Computed values

SiCl4* dissociation to SiCl3* and Cl* on C54-phase TiSi2(131) with mixed Si/Ti termination (indexed with a < b < c); optB88-vdW//rev-vdW-DF2 (remark: the same calculation in rev-vdW-DF2 missed its lab check); activation energy from the adsorbed reactant 0.10 eV; TS energy vs. gas-phase reactant -0.79 eV